MgPb2ZnSe4 (P-42m) | EV93 | harmonic average of the effective mass of holes over crystal directions 0.553 mₑ